Computed values

When InNiLa$_2$ in Cmcm is calculated with r²SCAN, the cell volume per atom is 27.2 Å^3/atom.